DFT results

| formula | symmetry | case | method | remark | formation enthalpy [eV] |
|---|---|---|---|---|---|
| Cd4HfSnO8 | P2/m | neutral Cd interstitial, 28-atom cell, from the pure elements | HSE06 | doubtful: it includes the strain energy of another functional's geometry | 4.96 |